When the (001) facet of IrPTe [No. 198] (12.0 Å thick film) is calculated with HISS (remark: doubtful: it includes the strain energy of another functional's geometry), the E_surf is 1.39 J/m². When a substitutional S impurity at the O site in CaScAsO [No. 51] (substitution level 1/8) is calculated with mBEEF (remark: doubtful: it includes the strain energy of another functional's geometry), the energy of substitution is 3.72 eV. When the hafnium tantalum molybdenum carbide HfTa2MoC4 [No. 119] is calculated with WC, the electronic DOS in a window of about ±0.4 eV centered on the Fermi energy is 0.379 states/eV per atom. We ran r²SCAN on LaY2Ni2Au2 intermetallic [No. 2] and found that its electronic DOS in a window of about ±0.4 eV centered on the Fermi energy is 0.672 states/eV per atom and its formation energy referenced to the C2/m phases of La3Ni2Au2 and Y3Ni2Au2 is 15.38 meV/atom. We ran r²SCAN on a neutral Cl vacancy (site 3 of 3) in RbCrCl3 [C2/c] (40-atom cell) (remark: not the ground state) and found that its computed widest band gap in the vicinity of the Fermi level is 0.624 eV and its computed E_gap (HOMO-LUMO) is 0.073 eV. When Cs substituting for Ba in BaMgSiS4 [P21/m] (1 in 4) is calculated with HSE, the computed widest band gap in the vicinity of the Fermi level is 3.302 eV and the computed E_gap (HOMO-LUMO) is 0.000 eV. When MgZr5Zn4 intermetallic [No. 123] is calculated with r²SCAN, the average volume per atom is 19.0 Å3/atom. When the magnesium zinc cadmium oxide Mg4ZnCdO6 [No. 5] is calculated with MACE-MPA-0 (machine-learned potential), the bulk elastic modulus is 146 GPa. We ran HSE on a neutral vanadium-on-Fe antisite in wolframite-type iron orthovanadate [No. 13] (supercell of 24 atoms) (remark: not the ground state; doubtful) and found that its computed widest band gap in the vicinity of the Fermi level is 1.137 eV, its computed E_gap (HOMO-LUMO) is 1.137 eV, its M_tot per cell is 15 μ_B and its highest spin moment of any atom is 4.192 μ_B. As measured, undoped FeVO4 (P-1) has an optical gap of 2.1 eV. When the (001) facet of magnesium iridium germanide MgIrGe [No. 129] (12.3 Å thick film) is calculated with HSE (remark: doubtful: it includes the strain energy of another functional's geometry), the E_surf is 0.86 J/m². We ran PET-OMat-S (machine-learned potential) on a neutral interstitial H atom in strontium calcium copper fluoride SrCa2CuF8 [No. 2] (36-atom supercell, referenced to the pure elements) and found that its formation energy is -0.37 eV. When the (10-10) facet of Mg3Y3Pd2Au intermetallic [No. 189] (6.4 Å thick film) is calculated with GGA-PBEsol, the E_surf is 1.26 J/m². When the (110) facet of MgLa2Zn intermetallic [No. 123] (5.3 Å thick film) is calculated with r²SCAN, the WF is 2.85 eV. When the (10-10) facet of InAl2P2As [No. 186] (3.5 Å thick film) is calculated with GGA-PBEsol, the E_surf is 0.58 J/m². We ran MACE-MPA-0 (machine-learned potential) on the (0001) facet of Sc2Pd2Sn intermetallic [No. 166] (9.8 Å thick film) and found that its E_surf is 1.08 J/m². When the (11-20) surface of YMnC2 [P63/mmc] (8.4 Å film) is calculated with GGA-PBEsol (remark: doubtful), the WF is 3.02 eV. When a neutral C vacancy in hafnium tantalum carbide HfTaC2 [No. 166] (28-atom supercell, referenced to the pure elements) is calculated with r²SCAN, the formation energy is 1.26 eV. We ran SG4 on CeCoIrB2C [No. 22] and found that its computed band gap E_g is 0.00 eV. When the (001) facet of La2PtPd2 intermetallic [No. 71] (12.1 Å thick film) is calculated with rev-vdW-DF2 (remark: doubtful: it includes the strain energy of another functional's geometry), the E_surf is 1.55 J/m². We ran r²SCAN on a substitutional W impurity at the vanadium site in magnesium vanadium oxide MgV2O4 [No. 141] (substitution level 1/8) (remark: doubtful: the cells may differ in a second way, such as a distortion that only some of them made, so their differences needn't come from the stated change) and found that its electronic DOS in a window of about ±0.4 eV centered on the Fermi energy is 0.320 states/eV per atom. When the (010) facet of scandium niobium oxide ScNb2O6 [No. 14] (9.5 Å thick film) is calculated with GGA-PBEsol, the computed band gap E_g is 0.36 eV. We ran HSE on TaW7 [P4/mmm] and found that its electronic DOS in a window of about ±0.4 eV centered on the Fermi energy is 0.291 states/eV per atom. We ran MACE-MPA-0 (machine-learned potential) on a neutral Zn vacancy in ScZnGaO4 [R3m] (28-atom cell, from the pure elements) and found that its formation energy is 5.32 eV. We ran HSE on a neutral C vacancy in CoCN2 [P63/mmc] (32-atom cell) and found that its electronic DOS in a window of about ±0.4 eV centered on the Fermi energy is 0.203 states/eV per atom. We ran AK13 on the rubidium barium cadmium sulfide Rb2BaCd2S4 [No. 12] and found that its m_e* is 0.73 m₀. We ran r2SCAN+rVV10 on a substitutional Na impurity (site 2 of 3) in open-framework elemental silicon (Si24) (substitution level 1/36) and found that its M_tot per cell is 1 μ_B and its highest spin moment of any atom is 0.233 μ_B. We ran r²SCAN on Sn5Ge6Si5 [P1] and found that its lattice parameter a is 4.146 Å, its unit-cell edge length b is 7.207 Å and its length of lattice vector c is 14.23 Å. We ran HSE on the (001) facet of manganese iron boride MnFeB3 [No. 63] (5.9 Å thick film) and found that its WF is 5.00 eV. When a (10-10)-oriented film of Hf2Ni4ZnIn intermetallic (≈7 Å thick, Ni → Pt substitution at the outermost Ni sites) is calculated with GGA-PBEsol, the electronic DOS in a window of about ±0.2 eV centered on the Fermi energy is 0.743 states/eV per atom. When the (110) facet of rock salt strontium monosulfide [No. 225] (6.3 Å thick film) is calculated with vdW-DF, the ionization potential (IP) is 3.31 eV. We ran HISS on the (110) surface of IrNiCuAl [F-43m] (6.2 Å film) (remark: doubtful: the cell's symmetry or starting geometry may have kept it from a lower structure) and found that its WF is 4.98 eV. We ran r²SCAN on a (11-20)-oriented film of titanium(II) selenide (TiSe) (≈8 Å thick, Se → S substitution at the outermost Se sites) and found that its computed band gap E_g is 0.00 eV.